cyclo[CH$_{2}$CH$_{2}$CH$_{2}$CH$_{2}$CH$_{2}$CH$_{2}$CH$_{2}$CH$_{2}$] on Al/Cu-terminated (001)-oriented η2-CuAl (axes chosen so that b < c < a) / r²SCAN+rVV10//rev-vdW-DF2 (remark: the same calculation in rev-vdW-DF2 missed its lab check) / surface binding energy of the adsorbate, E$_{b}$ (negative if bound) -0.61 eV / formation energy relative to CH$_{4}$(g) and H$_{2}$(g) 5.58 eV
reaction cyclo[C(CHCH$_{3}$)CHCHCHCH]* → cyclo[C(CHCH$_{2}$)CHCHCHCH]* + H* on Ni/Si-terminated NiSi(010) (axes b < a < c) / harmonic transition-state theory on optB88-vdW//rev-vdW-DF2 (remark: the same calculation in rev-vdW-DF2 missed its lab check on barriers) / lg(k$_{fwd}$/s⁻¹) at 200 °C -1.2 / lg(k$_{fwd}$/s⁻¹) at 300 °C 1.2 / lg(k$_{fwd}$/s⁻¹) at 400 °C 2.9 / log₁₀(k_−1/s⁻¹), reverse step, per site with θ = 1 for each reacting adsorbate, T = 300 °C 0.6 / log10 γ at 300 °C, γ = reaction probability per gas-surface collision 0.0
Ru (space group P6$_{3}$/mmc, #194), cleavage along a (0001) plane doped with Cd at Ru sites, 3.95 Cd atoms/nm² (1 per 4 primitive surface cells), charge-neutral supercell, cleaved between atomic layers 2.13 Å apart / r²SCAN+rVV10 on r²SCAN geometries (remark: not checked against measurements; r2SCAN probably overstates the clean faces' magnetism) / change in the work of rigid separation from the pure host value, per cadmium atom -1.85 eV / ideal cleavage strength (rigid separation, estimated at the opening where the r2SCAN stress peaks) 34.7 GPa / peak traction change Δσ$_{max}$/σ$_{max}$,0 relative to the pure crystal (estimated at the r²SCAN peak opening) -17.4 %
BN in the cubic F-43m structure with 1.56% of the N atoms replaced by Ge (1.3×10²¹ cm⁻³), neutral dopants in a periodic supercell, lattice constants fixed at the undoped r2SCAN values, 3m site symmetry, without SOC / HSE06 on r²SCAN geometries (remark: not checked against measurements; another form is close in energy, and other methods may prefer it) / calculated mean energy of the lowest minority-channel dopant-induced gap band relative to the valence-band maximum 1.91 eV / calculated bottom of the lowest-lying minority-spin impurity band within the bandgap, relative to the VBM 1.67 eV / calculated top of the lowest impurity band in the minority-spin channel in the band gap, measured from the valence band maximum 2.15 eV / degree of occupation of the lowest minority-spin impurity band in the forbidden gap 100 % / Ge weight of the lowest minority-spin impurity band in the band gap 35 % / percentage of the lowest-energy minority-spin dopant-induced gap band residing on atoms next to germanium 29 %